With r²SCAN, we obtain for RuGa2 intermetallic (Fddd, No. 70) a calculated min. direct gap of 1.139 eV.
Calculations on MgCd3Zn2O6 (R3) with HSE03 yield a calculated widest gap in the density of states around E_F of 1.576 eV and a calculated E_LUMO − E_HOMO of 1.576 eV.
With HSE12, we obtain for HgSnS (mercury tin sulfide) (P3m1, No. 156) a calculated min. direct gap of 1.205 eV and a harmonic mean of the directional hole effective masses of 0.419 m0.
Calculations on a neutral C antisite on the N site (C_N) (site 2 of 2) in C1 N3 Nb8 (P-3m1, No. 164) (48-atom supercell) with r²SCAN yield a mean outward NN displacement Δr around the defect of 0.005 Å and a maximum host-atom displacement Δr_max of 0.011 Å.
With GW (G0W0@r2SCAN), we obtain for Mg1 S1 Se5 Zn5 (Pm, No. 6) a calculated widest gap in the density of states around E_F of 2.980 eV and a calculated E_LUMO − E_HOMO of 2.980 eV.
Calculations on a (010)-oriented surface of BaMo2F8 (barium molybdenum fluoride) (Immm, No. 71) (8.3 Å slab) with r²SCAN (remark: not the ground state) yield a maximum spin magnetic moment on a single atom of 1.929 Bohr magnetons.
Calculations on the Al1 Pd1 Pt2 Ti3 Zn2(010) surface (Amm2, No. 38) (6.4 Å slab) with GGA-PBEsol yield a vacuum work function of 4.46 eV.
Calculations on Sr4Ru2CoNiSi4 (I-42m) with GGA-PBEsol yield a compression modulus of 37 GPa.